Relaxed structures from a DFT study of these cases:
- a Si vacancy with added 2 H near the interface of Si4O5N2 on Si(001)
- a Si vacancy near the interface of Si4O5N2 on Si(001)

They can include metastable forms and reference structures, such as a clean host or a free molecule. Learned potentials proposed many of the starting structures, and made any amorphous part.

A periodic cell (H8N22O54Si153, charge +2), relaxed in r2SCAN:
237
Lattice="11.5491 0 0 0 11.5491 0 -0.5436 -0.5228 28.8671" pbc="T T T"
O 10.907 7.297 0.167
O 0.379 11.365 0.331
O 3.289 11.345 0.35
Si 10.281 11.434 0.493
Si 2.188 3.556 0.64
Si 9.29 3.853 0.561
O 5.126 6.027 0.601
Si 4.562 7.544 0.648
Si 4.936 11.266 0.609
Si 5.187 3.279 0.811
Si 9.458 7.454 0.99
Si 2.257 7.601 1.005
Si 1.829 11.368 1.133
Si 9.539 1.804 1.825
O 5.533 8.084 1.846
Si 5.452 5.239 2.037
Si 1.776 5.537 2.026
Si 9.523 9.587 1.962
Si 5.471 1.467 2.15
Si 9.362 5.529 2.231
Si 1.81 1.85 2.26
Si 5.511 9.67 2.298
Si 1.793 9.423 2.391
Si 7.561 1.737 3.272
Si 11.321 1.886 3.429
Si 7.37 5.617 3.411
Si 11.382 5.573 3.428
Si 7.592 9.671 3.397
Si 3.626 5.563 3.505
Si 11.306 9.485 3.515
Si 3.678 1.74 3.637
Si 3.658 9.579 3.747
Si 7.456 3.672 4.739
Si 7.465 7.626 4.704
Si 11.327 -0.081 4.806
Si 7.55 -0.049 4.829
Si 11.327 7.52 4.816
Si 3.664 3.704 4.933
Si 11.336 3.737 4.888
Si 3.671 7.519 4.881
Si 3.612 -0.092 5.066
Si 9.369 7.563 6.132
Si 5.627 -0.099 6.233
Si 9.431 -0.077 6.209
Si 5.611 3.701 6.226
Si 9.354 3.74 6.175
Si 1.705 7.562 6.187
Si 5.61 7.58 6.188
Si 1.633 -0.086 6.266
Si 1.713 3.713 6.252
Si 1.679 9.498 7.544
Si 9.39 9.501 7.515
Si 1.69 1.812 7.626
Si 5.586 1.798 7.601
Si 9.402 1.833 7.574
Si 1.707 5.665 7.59
Si 5.599 5.657 7.565
Si 9.343 5.675 7.553
Si 5.576 9.504 7.56
Si 3.647 1.791 8.933
Si 11.311 1.815 8.947
Si 11.289 5.644 8.9
Si 3.663 5.689 8.937
Si 3.615 9.528 8.885
Si 7.484 9.524 8.931
Si 11.306 9.505 8.888
Si 7.489 1.804 8.958
Si 7.459 5.724 8.994
Si 11.269 7.586 10.225
Si 3.634 -0.13 10.291
Si 7.483 -0.122 10.327
Si 11.317 -0.13 10.272
Si 3.654 3.726 10.261
Si 7.493 3.747 10.268
Si 11.346 3.726 10.29
Si 3.606 7.649 10.295
Si 7.382 7.679 10.381
Si 1.696 -0.133 11.631
Si 1.745 3.683 11.639
Si 9.409 3.668 11.614
Si 5.576 3.819 11.616
Si 1.63 7.536 11.585
Si 9.382 7.626 11.628
Si 5.534 -0.056 11.692
Si 9.42 -0.147 11.674
Si 5.418 7.88 11.812
Si 9.439 5.633 12.843
Si 5.483 5.81 12.874
Si 1.595 9.456 12.918
Si 1.752 1.761 13.036
Si 9.45 1.766 13.034
Si 5.585 1.891 12.975
Si 1.717 5.612 12.961
Si 9.378 9.5 13.071
Si 5.447 9.882 13.42
H 2.824 9.386 13.753
Si 7.478 5.804 14.063
Si -0.248 5.423 14.249
Si 3.652 5.701 14.336
Si -0.173 1.679 14.426
Si 7.499 1.733 14.37
Si 3.711 1.816 14.389
Si -0.227 9.399 14.392
Si 7.529 9.661 14.569
Si 7.321 3.861 15.268
Si 4.042 -0.246 15.513
Si -0.13 7.339 15.526
Si 7.498 7.56 15.628
H 3.662 8.749 15.619
Si 3.604 3.791 15.731
Si -0.092 -0.268 15.789
Si -0.275 3.573 15.807
Si 7.727 -0.001 16.064
Si 3.71 7.331 16.078
Si 9.064 3.841 16.74
Si 5.632 4.398 16.806
Si 9.482 7.06 16.787
Si 1.977 -0.079 16.865
H 2.12 1.423 16.851
Si 5.793 6.735 17.017
Si 1.623 6.783 16.99
Si 1.68 4.302 17.058
Si 5.676 -0.093 17.277
N 9.3 5.399 17.41
Si 9.771 -0.076 17.471
O 8.314 2.722 17.742
O 5.393 10.057 18.144
O 6.049 3.888 18.34
O 1.309 7.771 18.263
N 5.681 1.283 18.4
N 9.797 7.596 18.413
O 9.526 10.195 18.44
O 10.269 1.103 18.512
O 2.004 3.616 18.511
Si 6.925 2.541 18.591
O 6.307 6.897 18.559
Si 9.73 5.971 18.954
Si 1.902 -0.142 19.289
Si 9.426 8.904 19.421
O 11.164 5.404 19.452
O 3.435 8.608 19.488
Si 4.463 9.873 19.498
N 3.607 -0.168 19.578
Si 1.829 8.312 19.692
Si 4.575 1.255 19.776
N 1.094 1.399 19.86
Si 7.179 7.019 19.922
Si 10.916 1.277 20.011
Si 1.958 2.962 19.999
N 7.839 8.624 20.004
N 1.225 9.938 20.036
O 7.448 2.26 20.082
N 8.521 5.882 20.134
N 3.516 2.46 20.546
O 1.407 7.035 20.694
O 7.589 -0.353 20.783
Si 0.479 5.64 20.818
O 10.415 8.987 20.755
O 5.442 9.639 20.76
O 10.638 -0.049 20.88
O 10.216 2.462 20.878
O 1.347 4.217 20.937
H 6.191 6.812 20.979
Si 7.041 9.698 21.052
Si 7.092 1.134 21.22
Si -0.06 10.16 21.169
N 5.409 1.11 21.327
Si 9.046 5.601 21.741
N 10.783 5.824 22.033
H 2.95 0.461 22.074
Si 3.918 1.562 22.058
Si 9.305 2.629 22.241
O 8.659 4.106 22.211
O 8.056 1.598 22.429
O 8.125 6.651 22.571
O 7.328 9.23 22.589
O 0.571 10.357 22.66
Si 7.243 7.781 23.313
O 5.653 7.401 23.37
O 10.223 2.423 23.544
O 3.972 2.018 23.626
Si 10.977 6.141 23.721
H 1.277 4.712 23.76
O 10.805 7.728 24.067
Si 1.026 10.874 24.157
H 7.079 4.359 24.347
N 0.877 5.452 24.323
O 3.233 8.078 24.34
O 2.534 -0.086 24.365
O 9.664 5.513 24.467
O 0.075 0.535 24.637
Si 4.713 7.5 24.684
Si 3.594 1.027 24.901
Si 10.508 1.655 24.931
N 7.844 7.732 24.921
N 0.884 9.47 25.122
N 7.116 4.937 25.176
Si 8.395 6.069 25.315
Si 10.91 8.743 25.335
O 4.927 0.269 25.426
O 4.602 6.019 25.379
O 9.793 9.904 25.433
Si 2.202 8.492 25.544
O 9.219 0.918 25.585
N 5.385 8.613 25.819
O 11.003 2.779 25.975
Si 1.354 5.548 25.976
Si 7.068 8.823 26.026
N 7.279 10.547 26.025
O 3.037 1.945 26.117
Si 5.736 5.138 26.165
O 1.82 7.073 26.236
Si 8.908 11.015 26.227
O 2.477 4.466 26.413
Si 5.944 -0.083 26.651
O 10.883 7.907 26.718
O 2.961 9.378 26.657
N 5.097 3.664 26.795
N 8.87 6.143 26.948
Si 3.404 3.276 26.997
N 0.007 5.252 27.022
Si 4.457 9.1 27.162
O 6.503 1.291 27.315
Si -0.403 3.612 27.34
O 6.287 6.024 27.426
Si 10.457 6.509 27.424
O 7.456 8.378 27.55
O 9.227 11.029 27.83
Si 6.08 2.747 27.918
Si 7.621 6.791 27.936
N 5.095 10.542 27.884
O 0.706 2.819 28.205
O 4.38 7.899 28.229
O 9.885 3.589 28.325
O 7.417 3.456 28.49
H 1.185 7.337 28.524
N 3.182 2.973 28.727

A periodic cell (H8N22O54Si153, charge +3, net moment 1 μB), relaxed in r2SCAN:
237
Lattice="11.5491 0 0 0 11.5491 0 -0.5436 -0.5228 28.8671" pbc="T T T"
O 10.91 7.298 0.172
O 0.387 11.35 0.316
O 3.302 11.337 0.35
Si 10.289 11.425 0.478
Si 2.191 3.553 0.633
Si 9.29 3.852 0.554
O 5.156 6.023 0.597
Si 4.577 7.536 0.64
Si 4.948 11.274 0.602
Si 5.199 3.277 0.798
Si 9.458 7.448 0.99
Si 2.272 7.583 0.989
Si 1.835 11.355 1.115
Si 9.548 1.795 1.797
O 5.55 8.084 1.834
Si 9.533 9.581 1.943
Si 5.47 5.234 2.033
Si 1.78 5.526 2.015
Si 5.488 1.468 2.144
Si 1.821 1.838 2.239
Si 9.368 5.519 2.221
Si 5.53 9.665 2.296
Si 1.804 9.405 2.371
Si 7.584 1.718 3.251
Si 11.332 1.86 3.396
Si 7.385 5.6 3.406
Si 11.389 5.554 3.409
Si 7.613 9.656 3.384
Si 3.634 5.545 3.487
Si 11.316 9.465 3.49
Si 3.687 1.721 3.616
Si 3.666 9.566 3.727
Si 7.48 3.645 4.715
Si 7.487 7.61 4.685
Si 7.573 -0.064 4.808
Si 11.362 3.705 4.848
Si 11.346 7.498 4.788
Si 11.349 11.448 4.769
Si 3.683 3.683 4.908
Si 3.688 7.502 4.856
Si 3.631 11.441 5.044
Si 9.39 3.694 6.136
Si 9.393 7.531 6.108
Si 1.648 -0.109 6.235
Si 9.461 -0.103 6.177
Si 1.729 3.679 6.218
Si 5.634 3.666 6.195
Si 1.72 7.534 6.161
Si 5.632 7.553 6.16
Si 5.65 11.429 6.205
Si 5.629 5.621 7.524
Si 9.4 5.622 7.502
Si 1.691 9.475 7.507
Si 5.603 9.48 7.523
Si 9.433 9.476 7.479
Si 1.706 1.783 7.596
Si 5.609 1.767 7.577
Si 9.442 1.794 7.55
Si 1.728 5.626 7.551
Si 3.633 9.495 8.833
Si 3.664 1.765 8.897
Si 7.521 1.774 8.92
Si 11.342 1.786 8.935
Si 3.684 5.625 8.885
Si 7.517 5.62 8.915
Si 11.326 5.61 8.88
Si 7.521 9.488 8.88
Si 11.334 9.485 8.876
Si 3.628 -0.166 10.235
Si 3.67 3.682 10.247
Si 3.621 7.595 10.204
Si 7.537 7.579 10.24
Si 11.33 7.561 10.203
Si 7.542 -0.161 10.284
Si 11.351 -0.154 10.274
Si -0.183 3.695 10.276
Si 7.517 3.687 10.262
Si 1.734 -0.155 11.637
Si 5.536 -0.083 11.607
Si 1.761 3.646 11.625
Si 9.434 3.647 11.605
Si 5.59 3.696 11.607
Si 1.687 7.516 11.569
Si 5.546 7.636 11.558
Si 9.449 7.6 11.61
Si 9.447 -0.145 11.677
Si 9.487 5.614 12.834
Si 5.558 5.699 12.841
Si 1.717 5.584 12.937
Si 1.695 9.427 12.921
Si 5.926 9.565 12.854
Si 5.567 1.791 13.023
Si 1.735 1.742 13.05
Si 9.44 1.773 13.053
Si 9.453 9.491 13.05
H 2.955 9.32 13.725
Si 7.527 5.787 14.038
Si 3.68 5.638 14.248
Si -0.22 5.423 14.263
Si -0.189 1.69 14.438
Si 7.479 1.743 14.39
Si 3.667 1.783 14.426
Si -0.147 9.417 14.4
Si 7.563 9.668 14.558
H 3.998 10.214 15.206
Si 7.327 3.886 15.294
Si -0.127 7.358 15.523
Si 7.56 7.561 15.571
Si 3.575 3.785 15.735
Si -0.161 -0.246 15.815
Si 11.247 3.589 15.834
Si 3.792 -0.033 15.914
Si 7.637 0.035 16.091
Si 3.742 7.022 16.145
Si 9.049 3.872 16.787
Si 5.589 4.426 16.811
Si 9.501 7.094 16.809
H 1.737 1.65 17.026
Si 1.589 6.835 17.03
Si 5.889 6.813 17.008
Si 1.759 0.148 17.059
Si 1.661 4.308 17.089
Si 5.61 -0.005 17.385
N 9.3 5.441 17.43
Si 9.712 -0.037 17.496
O 8.291 2.783 17.815
O 5.389 10.12 18.232
O 6.018 3.962 18.345
O 1.335 7.855 18.275
N 9.776 7.645 18.431
O 10.267 1.132 18.526
N 5.674 1.365 18.491
O 6.361 6.943 18.543
O 9.472 10.238 18.464
O 1.989 3.672 18.557
Si 6.902 2.624 18.668
Si 9.72 6.016 18.979
Si 1.859 -0.056 19.409
Si 9.394 8.95 19.449
O 11.165 5.467 19.462
O 3.422 8.669 19.543
N 3.577 -0.1 19.631
Si 4.441 9.94 19.574
Si 1.817 8.382 19.736
Si 4.551 1.324 19.848
Si 10.874 1.327 20.05
N 1.055 1.481 19.971
Si 7.178 7.064 19.956
N 7.81 8.676 20.041
Si 1.933 3.028 20.063
N 1.203 9.994 20.097
O 7.398 2.367 20.17
N 8.511 5.921 20.152
N 3.494 2.53 20.6
O 1.384 7.1 20.71
O 7.553 -0.283 20.809
Si 0.461 5.704 20.844
O 10.388 9.025 20.774
O 5.418 9.698 20.833
O 10.596 -0.011 20.899
O 10.148 2.509 20.889
O 1.334 4.293 20.977
H 6.146 6.834 20.964
Si 7.023 9.761 21.098
Si -0.102 10.203 21.212
Si 7.055 1.198 21.28
N 5.374 1.162 21.394
Si 9.033 5.644 21.768
N 10.765 5.869 22.045
H 2.902 0.538 22.113
Si 3.884 1.626 22.119
O 8.634 4.156 22.247
Si 9.272 2.676 22.277
O 8.025 1.646 22.487
O 8.108 6.713 22.558
O 7.333 9.289 22.626
O 0.526 10.399 22.696
Si 7.238 7.829 23.334
O 5.65 7.444 23.368
O 10.223 2.452 23.551
O 3.943 2.069 23.682
Si 10.974 6.167 23.737
H 1.227 4.689 23.778
O 10.813 7.751 24.082
Si 1.011 10.905 24.19
H 7.079 4.379 24.338
N 0.873 5.465 24.322
O 3.228 8.108 24.34
O 2.525 -0.066 24.38
O 9.65 5.54 24.458
O 0.073 0.573 24.67
Si 4.707 7.524 24.683
Si 3.58 1.043 24.935
Si 10.495 1.685 24.944
N 7.843 7.752 24.933
N 0.88 9.496 25.142
N 7.111 4.956 25.168
Si 8.388 6.086 25.321
O 4.919 0.281 25.431
O 4.597 6.038 25.367
Si 10.908 8.766 25.35
O 9.791 9.928 25.421
Si 2.2 8.515 25.549
O 9.203 0.941 25.582
N 5.383 8.627 25.823
O 10.983 2.815 25.978
Si 1.355 5.564 25.974
Si 7.065 8.837 26.041
N 7.277 10.559 26.024
O 3.023 1.945 26.16
Si 5.73 5.155 26.155
O 1.813 7.092 26.227
Si 8.903 11.034 26.219
O 2.478 4.481 26.411
Si 5.944 -0.072 26.648
O 10.873 7.932 26.733
O 2.96 9.393 26.666
N 5.095 3.679 26.787
Si 3.403 3.293 27.004
N 0.011 5.272 27.024
N 8.87 6.154 26.95
Si 4.457 9.11 27.165
O 6.507 1.303 27.304
Si -0.398 3.635 27.346
O 6.284 6.039 27.416
Si 10.457 6.524 27.428
O 7.452 8.389 27.563
O 9.234 11.036 27.818
Si 6.086 2.761 27.901
Si 7.618 6.798 27.938
N 5.103 10.55 27.884
O 0.718 2.829 28.19
O 4.381 7.907 28.229
O 9.901 3.612 28.343
O 7.426 3.465 28.472
H 1.201 7.319 28.509
N 3.19 2.99 28.734

A periodic cell (H8N22O54Si153, charge +2), relaxed in r2SCAN:
237
Lattice="11.5491 0 0 0 11.5491 0 -0.5436 -0.5228 28.8671" pbc="T T T"
O 10.91 7.304 0.171
O 3.299 11.343 0.331
O 0.389 11.362 0.307
Si 10.293 11.431 0.485
Si 2.192 3.563 0.646
Si 9.29 3.856 0.561
O 5.136 6.029 0.588
Si 4.563 7.542 0.643
Si 4.943 11.264 0.611
Si 5.194 3.286 0.815
Si 9.46 7.457 0.996
Si 2.26 7.599 0.998
Si 1.839 11.364 1.114
Si 9.549 1.801 1.804
O 5.533 8.076 1.844
Si 9.536 9.592 1.948
Si 5.461 5.243 2.027
Si 1.78 5.537 2.013
Si 5.479 1.465 2.134
Si 1.825 1.841 2.237
Si 9.365 5.527 2.223
Si 5.521 9.668 2.28
Si 1.806 9.427 2.371
Si 7.574 1.731 3.251
Si 11.336 1.873 3.402
Si 7.375 5.619 3.402
Si 11.388 5.571 3.413
Si 7.603 9.668 3.375
Si 3.633 5.566 3.492
Si 11.321 9.475 3.496
Si 3.688 1.733 3.622
Si 3.672 9.578 3.73
Si 7.476 3.664 4.713
Si 7.479 7.624 4.684
Si 7.566 -0.053 4.805
Si 11.341 7.514 4.793
Si 11.345 11.461 4.774
Si 3.681 3.697 4.905
Si 11.358 3.72 4.852
Si 3.681 7.52 4.857
Si 3.625 11.456 5.045
Si 9.385 3.72 6.138
Si 9.386 7.55 6.109
Si 1.646 -0.097 6.241
Si 5.644 -0.108 6.206
Si 9.454 -0.087 6.179
Si 1.727 3.697 6.221
Si 5.629 3.685 6.196
Si 1.717 7.548 6.166
Si 5.623 7.568 6.163
Si 9.43 1.817 7.547
Si 5.628 5.639 7.528
Si 9.397 5.651 7.512
Si 1.687 9.487 7.513
Si 5.596 9.493 7.526
Si 9.423 9.492 7.484
Si 1.701 1.799 7.596
Si 5.606 1.784 7.574
Si 1.726 5.644 7.558
Si 3.629 9.512 8.841
Si 3.661 1.784 8.897
Si 7.513 1.794 8.925
Si 11.332 1.814 8.929
Si 3.683 5.647 8.893
Si 7.511 5.647 8.925
Si 11.326 5.641 8.892
Si 7.511 9.503 8.888
Si 11.329 9.5 8.879
Si 3.625 -0.146 10.238
Si 3.669 3.7 10.248
Si 3.632 7.614 10.22
Si 11.339 7.59 10.229
Si 7.526 -0.145 10.284
Si 11.33 -0.129 10.258
Si -0.192 3.723 10.278
Si 7.512 3.712 10.263
Si 7.522 7.601 10.259
Si 1.71 -0.119 11.614
Si 5.531 -0.083 11.614
Si 1.756 3.698 11.621
Si 5.587 3.737 11.612
Si 9.426 3.661 11.608
Si 1.707 7.555 11.598
Si 9.442 7.602 11.62
Si 5.542 7.675 11.599
Si 9.436 -0.147 11.673
Si 9.473 5.618 12.851
Si 5.532 5.728 12.869
Si 1.688 9.496 12.931
Si 5.819 9.598 12.946
Si 1.704 1.781 13.02
Si 5.589 1.812 12.994
Si 9.436 1.769 13.038
Si 1.743 5.621 12.965
Si 9.435 9.49 13.052
H 2.938 9.522 13.759
Si 7.513 5.782 14.059
Si 3.663 1.887 14.346
Si -0.218 5.433 14.26
Si 3.68 5.751 14.32
Si -0.197 1.706 14.434
Si 7.489 1.734 14.38
Si -0.163 9.397 14.394
Si 7.548 9.624 14.563
Si 7.338 3.857 15.298
Si -0.121 7.35 15.544
Si 7.513 7.534 15.621
H 3.724 8.83 15.639
Si -0.188 -0.254 15.782
Si -0.274 3.595 15.838
Si 3.605 3.859 15.76
Si 3.758 0.234 15.961
Si 7.651 0.001 16.06
Si 3.735 7.393 16.073
Si 9.072 3.857 16.772
Si 5.644 4.417 16.821
Si 9.489 7.083 16.801
H 1.645 1.635 16.986
Si 1.642 6.835 17.006
Si 5.799 6.754 17.021
Si 1.713 0.129 17.06
Si 1.679 4.335 17.096
Si 5.649 -0.037 17.363
N 9.301 5.425 17.427
Si 9.711 -0.05 17.495
O 8.322 2.753 17.801
O 5.357 10.096 18.182
O 1.321 7.828 18.276
O 6.048 3.925 18.365
N 9.781 7.628 18.429
O 10.278 1.111 18.529
N 5.697 1.324 18.48
O 9.479 10.223 18.463
O 1.997 3.653 18.555
O 6.314 6.932 18.558
Si 6.934 2.594 18.652
Si 9.72 6 18.972
Si 1.862 -0.071 19.413
Si 9.397 8.928 19.442
O 11.16 5.443 19.468
O 3.414 8.654 19.534
Si 4.436 9.919 19.547
N 3.581 -0.116 19.615
Si 1.809 8.359 19.724
Si 4.563 1.303 19.834
Si 7.164 7.043 19.938
N 1.064 1.464 19.971
N 7.812 8.654 20.028
Si 10.881 1.312 20.051
Si 1.943 3.018 20.056
N 8.509 5.907 20.147
N 1.203 9.98 20.092
O 7.43 2.319 20.152
N 3.504 2.508 20.592
O 1.381 7.085 20.713
O 7.567 -0.312 20.81
Si 0.46 5.687 20.843
O 10.388 9.013 20.773
O 5.424 9.687 20.797
O 10.6 -0.022 20.905
O 10.162 2.496 20.895
O 1.34 4.277 20.978
H 6.162 6.824 20.979
Si 7.026 9.734 21.083
Si -0.1 10.188 21.21
Si 7.072 1.17 21.272
N 5.389 1.145 21.379
Si 9.029 5.632 21.76
N 10.763 5.855 22.046
H 2.926 0.508 22.105
Si 3.898 1.606 22.108
O 8.632 4.141 22.239
Si 9.277 2.665 22.276
O 8.034 1.627 22.482
O 8.109 6.694 22.566
O 7.319 9.266 22.614
O 0.534 10.388 22.692
Si 7.233 7.811 23.332
O 5.645 7.426 23.372
O 10.219 2.452 23.558
O 3.95 2.057 23.669
Si 10.97 6.162 23.737
H 1.23 4.693 23.777
O 10.808 7.749 24.075
Si 1.013 10.899 24.187
H 7.076 4.375 24.346
N 0.87 5.465 24.324
O 3.227 8.098 24.341
O 2.524 -0.066 24.378
O 9.649 5.536 24.466
O 0.07 0.566 24.659
Si 4.706 7.516 24.689
Si 3.582 1.042 24.934
Si 10.498 1.681 24.949
N 7.84 7.749 24.931
N 0.879 9.49 25.139
N 7.108 4.954 25.173
Si 8.386 6.084 25.326
Si 10.905 8.762 25.346
O 4.921 0.28 25.43
O 4.596 6.032 25.376
O 9.79 9.926 25.423
Si 2.199 8.509 25.55
O 9.207 0.938 25.587
N 5.381 8.625 25.823
O 10.995 2.806 25.983
Si 1.353 5.56 25.978
Si 7.063 8.838 26.038
N 7.275 10.56 26.023
O 3.024 1.95 26.15
Si 5.729 5.151 26.166
O 1.813 7.088 26.23
Si 8.902 11.03 26.227
O 2.476 4.477 26.408
Si 5.941 -0.072 26.655
O 10.872 7.925 26.726
O 2.961 9.392 26.66
N 5.094 3.676 26.793
Si 3.401 3.292 27.014
N 0.008 5.269 27.024
N 8.867 6.155 26.954
Si 4.457 9.111 27.169
O 6.502 1.304 27.308
Si -0.398 3.631 27.352
O 6.285 6.04 27.42
Si 10.455 6.521 27.431
O 7.453 8.389 27.559
O 9.229 11.033 27.823
Si 6.081 2.76 27.917
Si 7.618 6.801 27.945
N 5.102 10.549 27.883
O 0.716 2.833 28.202
O 4.378 7.905 28.227
O 9.892 3.609 28.335
O 7.425 3.465 28.477
H 1.189 7.334 28.517
N 3.187 2.991 28.734

A periodic cell (H8N22O54Si153, charge +1, net moment 1 μB), relaxed in r2SCAN:
237
Lattice="11.5491 0 0 0 11.5491 0 -0.5436 -0.5228 28.8671" pbc="T T T"
O 10.91 7.298 0.17
O 3.297 11.333 0.319
O 0.389 11.355 0.297
Si 10.294 11.424 0.487
Si 2.193 3.559 0.647
Si 9.293 3.849 0.565
O 5.137 6.026 0.586
Si 4.562 7.539 0.645
Si 4.94 11.255 0.613
Si 5.195 3.283 0.82
Si 9.462 7.452 1
Si 2.261 7.594 1.002
Si 1.839 11.357 1.111
Si 9.55 1.794 1.801
O 5.534 8.072 1.844
Si 9.539 9.587 1.948
Si 5.46 5.239 2.028
Si 1.779 5.531 2.009
Si 5.476 1.457 2.129
Si 1.826 1.832 2.228
Si 9.364 5.521 2.223
Si 5.519 9.666 2.277
Si 1.806 9.427 2.369
Si 7.571 1.725 3.248
Si 11.338 1.866 3.401
Si 7.374 5.615 3.403
Si 11.389 5.566 3.415
Si 7.603 9.661 3.375
Si 3.633 5.565 3.493
Si 11.324 9.466 3.5
Si 3.685 1.728 3.621
Si 3.674 9.574 3.73
Si 7.474 3.656 4.711
Si 7.479 7.619 4.686
Si 7.565 -0.058 4.803
Si 11.359 3.712 4.85
Si 11.339 7.507 4.796
Si 11.345 11.457 4.772
Si 3.68 3.692 4.901
Si 3.68 7.519 4.859
Si 3.623 11.454 5.043
Si 9.383 3.712 6.138
Si 9.386 7.542 6.115
Si 1.646 -0.102 6.242
Si 5.642 -0.112 6.207
Si 9.454 -0.093 6.179
Si 1.727 3.692 6.221
Si 5.627 3.681 6.197
Si 1.716 7.542 6.17
Si 5.623 7.563 6.166
Si 5.629 5.633 7.532
Si 9.394 5.639 7.514
Si 1.683 9.483 7.516
Si 5.596 9.49 7.529
Si 9.423 9.488 7.487
Si 1.7 1.794 7.599
Si 5.605 1.779 7.577
Si 9.429 1.81 7.552
Si 1.726 5.637 7.561
Si 3.628 9.508 8.843
Si 3.66 1.779 8.902
Si 7.51 1.79 8.931
Si 11.333 1.808 8.936
Si 3.683 5.639 8.896
Si 7.51 5.637 8.93
Si 11.324 5.628 8.893
Si 7.511 9.5 8.892
Si 11.327 9.495 8.883
Si 3.621 -0.152 10.243
Si 3.627 7.61 10.221
Si 11.334 7.579 10.225
Si 7.527 -0.149 10.294
Si 11.333 -0.135 10.267
Si -0.187 3.713 10.288
Si 3.67 3.695 10.256
Si 7.511 3.704 10.274
Si 7.526 7.596 10.26
Si 1.713 -0.123 11.627
Si 5.524 -0.073 11.623
Si 1.762 3.682 11.636
Si 5.586 3.728 11.623
Si 9.429 3.654 11.614
Si 1.697 7.541 11.594
Si 9.443 7.598 11.623
Si 5.542 7.662 11.594
Si 9.438 -0.147 11.681
Si 9.476 5.614 12.854
Si 5.532 5.723 12.876
Si 1.689 9.478 12.925
Si 5.864 9.591 12.918
Si 1.734 1.77 13.047
Si 5.57 1.812 13.02
Si 1.745 5.613 12.967
Si 9.444 1.768 13.051
Si 9.443 9.487 13.058
H 2.951 9.476 13.73
Si 7.514 5.778 14.059
Si -0.216 5.432 14.26
Si 3.68 5.746 14.328
Si -0.185 1.7 14.44
Si 7.489 1.73 14.38
Si 3.669 1.858 14.415
Si -0.156 9.404 14.403
Si 7.555 9.628 14.573
Si 7.333 3.854 15.299
Si -0.114 7.351 15.544
Si 7.513 7.532 15.622
H 3.727 8.823 15.622
Si 3.601 3.851 15.744
Si -0.162 -0.251 15.803
Si -0.268 3.595 15.842
Si 3.797 0.026 15.854
Si 7.643 0.008 16.073
Si 3.735 7.391 16.062
Si 9.072 3.854 16.767
Si 5.633 4.416 16.818
Si 9.493 7.082 16.795
Si 1.771 0.14 17.028
H 1.696 1.642 17.015
Si 1.647 6.831 17.005
Si 5.796 6.751 17.017
Si 1.683 4.344 17.09
Si 5.613 -0.036 17.343
N 9.3 5.424 17.424
Si 9.713 -0.051 17.486
O 8.317 2.753 17.797
O 5.37 10.1 18.201
O 1.326 7.828 18.274
O 6.045 3.926 18.363
N 9.781 7.627 18.427
O 10.27 1.111 18.529
N 5.691 1.324 18.476
O 9.48 10.224 18.462
Si 6.925 2.588 18.644
O 1.998 3.667 18.555
O 6.311 6.933 18.557
Si 9.719 5.999 18.966
Si 1.865 -0.07 19.382
Si 9.398 8.93 19.437
O 11.157 5.442 19.468
O 3.418 8.654 19.544
N 3.58 -0.117 19.625
Si 4.439 9.922 19.551
Si 1.811 8.362 19.718
Si 4.562 1.303 19.826
Si 7.164 7.044 19.932
Si 10.884 1.313 20.043
N 1.063 1.466 19.961
Si 1.942 3.017 20.047
N 7.814 8.654 20.029
O 7.429 2.319 20.146
N 8.509 5.908 20.145
N 1.202 9.982 20.081
N 3.502 2.509 20.589
O 1.38 7.087 20.712
O 7.567 -0.312 20.814
Si 0.462 5.687 20.838
O 10.388 9.017 20.771
O 5.423 9.684 20.809
O 10.604 -0.017 20.906
O 10.164 2.497 20.892
O 1.34 4.277 20.978
H 6.168 6.824 20.978
Si 7.026 9.734 21.082
Si -0.096 10.191 21.2
Si 7.069 1.172 21.264
N 5.387 1.147 21.377
Si 9.032 5.63 21.755
N 10.765 5.854 22.044
H 2.922 0.51 22.105
Si 3.895 1.605 22.101
O 8.636 4.14 22.239
Si 9.277 2.661 22.27
O 8.032 1.629 22.477
O 8.113 6.688 22.569
O 7.323 9.263 22.615
O 0.536 10.386 22.688
Si 7.237 7.808 23.329
O 5.649 7.421 23.372
O 10.217 2.444 23.555
O 3.95 2.055 23.665
Si 10.971 6.158 23.733
H 1.24 4.697 23.768
O 10.809 7.743 24.076
Si 1.014 10.896 24.181
H 7.081 4.372 24.344
N 0.871 5.46 24.321
O 3.23 8.091 24.338
O 2.525 -0.069 24.378
O 9.653 5.531 24.467
O 0.071 0.561 24.66
Si 4.71 7.511 24.688
Si 3.584 1.041 24.929
Si 10.496 1.676 24.946
N 7.842 7.746 24.93
N 0.882 9.485 25.134
N 7.112 4.95 25.173
Si 8.389 6.081 25.325
Si 10.908 8.758 25.346
O 4.921 0.277 25.427
O 4.6 6.026 25.375
O 9.792 9.921 25.425
Si 2.201 8.505 25.545
O 9.206 0.93 25.585
N 5.382 8.619 25.822
O 10.987 2.803 25.982
Si 1.354 5.554 25.976
Si 7.063 8.833 26.038
N 7.275 10.555 26.021
O 3.027 1.949 26.147
Si 5.733 5.145 26.166
O 1.814 7.083 26.224
Si 8.902 11.024 26.228
O 2.48 4.473 26.405
Si 5.939 -0.078 26.655
O 10.877 7.921 26.726
O 2.963 9.386 26.655
N 5.097 3.671 26.794
Si 3.403 3.288 27.016
N 0.009 5.265 27.021
N 8.87 6.153 26.952
Si 4.457 9.105 27.169
O 6.499 1.299 27.308
Si -0.396 3.626 27.353
O 6.29 6.035 27.419
Si 10.459 6.517 27.431
O 7.454 8.385 27.558
O 9.226 11.027 27.823
Si 6.082 2.754 27.923
Si 7.622 6.797 27.947
N 5.102 10.543 27.881
O 0.722 2.829 28.194
O 4.377 7.896 28.222
O 9.898 3.609 28.34
O 7.432 3.456 28.471
H 1.195 7.325 28.518
N 3.189 2.988 28.733
